Simulation summary

Compound & Symmetry & Case & Functional & Remark & Heat of formation [eV per atom] & lab value \\
\hline
Sr2CaZr3O9 & Cmmm & - & LDA & - & -3.6 & - \\
CuZn2O3 & No. 186 & - & r2SCAN+D3(BJ) & doubtful: it includes the strain energy of another functional's geometry & -1.2 & - \\
BAlN2 & No. 156 & - & RPBE & - & -0.8 & - \\
MgZnGe2O6 & No. 146 & - & PBEsol & - & -1.9 & - \\
AlWCN & No. 156 & - & WC & doubtful: it includes the strain energy of another functional's geometry & -0.3 & - \\
delafossite AuAlO2 & No. 166 & C2/m before relaxation & MACE-MPA-0 (machine-learned potential) & - & -2.0 & - \\
SnZnO2 & No. 99 & - & SevenNet-0+D3(BJ) (machine-learned potential) & - & -1.2 & - \\
ZrSiC2 & No. 186 & - & PBE & - & 0.0 & - \\
Cs2PtAuF6 & No. 225 & - & TPSS & doubtful: it includes the strain energy of another functional's geometry & -1.7 & - \\
MgCaF4 & No. 65 & - & PBE & - & -3.7 & - \\
AuAl & Cmmm & - & rSCAN & doubtful: it includes the strain energy of another functional's geometry & -0.3 & AuAl (phase not stated): formation enthalpy = -77.4 kJ/mol (assumed ordered) \\
Ta2CN & No. 12 & - & vdW-DF-cx & doubtful: it includes the strain energy of another functional's geometry & -0.9 & - \\
MnFe & No. 123 & - & PBEsol & doubtful & 0.0 & - \\
W3ReSe2Te6 & No. 6 & - & r2SCAN+D3(BJ) & - & -0.2 & - \\
GaAlNP & No. 25 & - & LDA & doubtful: it includes the strain energy of another functional's geometry & -0.6 & - \\
Cu9In2Sn & No. 164 & - & WC & - & 0.1 & - \\
HfSi3O8 & R3m & - & PBE & doubtful: it includes the strain energy of another functional's geometry & -2.8 & - \\
Li4CuInSn2 & No. 166 & - & PBEsol & - & -0.3 & - \\
GeSiC2 & No. 156 & - & PBE & doubtful: it includes the strain energy of another functional's geometry & 0.1 & - \\
Hf3SnO8 & No. 42 & - & SevenNet-0 (machine-learned potential) & - & -3.0 & - \\
Ru2Pt & No. 194 & - & r²SCAN & doubtful: it includes the strain energy of another functional's geometry & 0.0 & - \\
IrNi2Si6 & No. 164 & - & SevenNet-0 (machine-learned potential) & - & -0.4 & - \\
Sn3C6Si & No. 160 & - & LDA & - & 1.4 & - \\
ScAgSe2 & No. 19 & - & PET-OMat-S+D3(BJ) (machine-learned potential) & - & -1.1 & - \\
CoCuC2 & No. 38 & - & PBEsol & doubtful: it includes the strain energy of another functional's geometry & 0.8 & - \\
KLuIrO4 & No. 107 & - & PBE & doubtful: it includes the strain energy of another functional's geometry & -1.6 & - \\
SnZnGe2N4 & No. 8 & - & vdW-DF & doubtful: it includes the strain energy of another functional's geometry & 0.2 & - \\
tetragonal perovskite RbTaO3 & - & - & PBE & - & -2.6 & - \\
GaBPAs & No. 156 & - & r²SCAN & - & 0.0 & - \\
CdGa2S4 & No. 227 & - & PET-OMat-S (machine-learned potential) & - & -0.6 & - \\
SiGe & P63/mmc & - & rev-vdW-DF2 & doubtful: it includes the strain energy of another functional's geometry & 0.3 & - \\
FeSb2 & No. 58 & Pnn2 starting structure & PET-OMat-S (machine-learned potential) & - & 0.0 & formation enthalpy = -15.1 kJ/mol (298 K) \\